formula & symmetry & case & functional & net spin moment of the cell [μB] & largest spin moment on one atom [μB] \\
\hline
barium hydride nitride (Ba$_2$NH) & R3m & neutral barium monovacancy (VBa) (site 1 of 2), 28-atom simulation cell & PBEsol & 2 & 0.245 \\